Simulation summary

Task: estimate the r²SCAN result for K6Si2O7 [P21/c] (+2.4% uniaxial strain along [010]).
Answer: strain energy Es 1.815 meV per atom and axial stress under uniaxial loading (tensile positive) 1.404 GPa

Task: estimate the Stillinger-Weber (force field) result for Cd2Zn2Se3Te [Cm] (-1.5% biaxial strain in the (001) plane).
Answer: strain energy Es 4.131 meV per atom and average in-plane stress (σxx + σyy)/2 (tensile > 0) -1.693 GPa

Task: estimate the rev-vdW-DF2 result for beta-P4S5 (+1.5% [001] uniaxial strain, lateral dimensions fixed).
Answer: strain energy Es 0.309 meV per atom and axial stress under uniaxial loading (tensile positive) 0.393 GPa

Task: estimate the GFN1-xTB (tight binding) result for hexagonal close-packed Rh (+2.4% uniaxial strain parallel to [11-20]).
Answer: strain energy Es 3.817 meV per atom and axial stress under uniaxial loading (tensile positive) 3.077 GPa

Q: What does r²SCAN give for In2PAs [P3m1, #156] (+1% biaxial strain parallel to (0001))?
A: The strain energy Es is 2.216 meV per atom and the average in-plane stress (σxx + σyy)/2 (tensile > 0) is 1.290 GPa.

Task: estimate the GGA-PBE result for Ta2Nb2AsP3 [C2, #5] (+2% [100] uniaxial strain, lateral dimensions fixed).
Answer: strain energy Es 7.991 meV per atom and axial stress under uniaxial loading (tensile positive) 7.852 GPa

Q: What does GFN1-xTB (tight binding) give for GeSi5N8 [R-3m, #166] (-3% equibiaxial strain in (0001), other strain components zero)?
A: The strain energy Es is 32.56 meV per atom and the average in-plane stress (σxx + σyy)/2 (tensile > 0) is -20.25 GPa.

Task: estimate the GGA-PBEsol result for Ba4Bi3 [I-43d] (+1.5% biaxial strain in the (111) plane).
Answer: strain energy Es 2.217 meV per atom and average in-plane stress (σxx + σyy)/2 (tensile > 0) 0.588 GPa

Q: What does CHGNet 0.3.0 (machine-learned potential) give for Nb2CO [P-6m2, #187] (sheared by +3% between the [11-20] and [1-100] axes)?
A: The strain energy Es is 1.692 meV per atom and the tangential stress is 1.430 GPa.

Task: estimate the MACE-MPA-0 (machine-learned potential) result for InGa2AlO6 [R3, #146] (-2% uniaxial strain parallel to [0001]).
Answer: strain energy Es 3.106 meV per atom and axial stress under uniaxial loading (tensile positive) -4.819 GPa

Task: estimate the SevenNet-l3i5 (machine-learned potential) result for TiCrC2 [R-3m, #166] (-0.8% biaxial strain parallel to (11-20)).
Answer: strain energy Es 1.587 meV per atom and average in-plane stress (σxx + σyy)/2 (tensile > 0) -3.466 GPa

Q: What does GGA-PBE give for HfNF [F-43m, #216] (-2.4% uniaxial strain parallel to [111])?
A: The strain energy Es is 2.496 meV per atom and the axial stress under uniaxial loading (tensile positive) is -3.172 GPa.

Task: estimate the GFN1-xTB (tight binding) result for In4AlP3As2 [R3m, #160] (-0.8% biaxial strain parallel to (0001)).
Answer: strain energy Es 1.144 meV per atom and average in-plane stress (σxx + σyy)/2 (tensile > 0) -0.910 GPa

Q: What does GGA-PBE give for WO3 [Pm-3m, #221] (+2% biaxial strain parallel to (001))?
A: The strain energy Es is 20.09 meV per atom and the average in-plane stress (σxx + σyy)/2 (tensile > 0) is 11.57 GPa.

Task: estimate the MACE-MPA-0 (machine-learned potential) result for HfTaMoC3 [P3m1] (+1.5% shear strain between [1-100] and [11-20]).
Answer: strain energy Es 1.476 meV per atom and tangential stress 2.786 GPa

Task: estimate the MACE-MPA-0 (machine-learned potential) result for NbAlN2 [P-3m1, #164] (+1.2% biaxial strain parallel to (0001)).
Answer: strain energy Es 5.427 meV per atom and average in-plane stress (σxx + σyy)/2 (tensile > 0) 7.117 GPa